DFT results

Within r2SCAN, O at the Σ9 (114)[1-10] symmetric tilt grain boundary in fcc Ir (most stable site, one solute atom per 1.25 nm²) is found to have a d_min(O-Ir) at the O solute of 2.06 angstrom, a net Bader charge of the O solute of -0.91 e and a V_Vor(O solute) of 14.2 Å3.